Simulation summary

monoclinic Na2CO3 by GGA-PBE => minimum optical phonon frequency ω_min at the Γ point (imaginary modes negative) -81.78 cm-1, orientationally averaged electronic relative permittivity ε_r,∞ 2.325, zero-frequency electronic refractive index (directional average) 1.525; vs measured: refractive index = 1.535 (powder)
In2AlP3 (space group P3m1) by SevenNet-0 (machine-learned potential) => cell volume per atom 24.4 Å³ per atom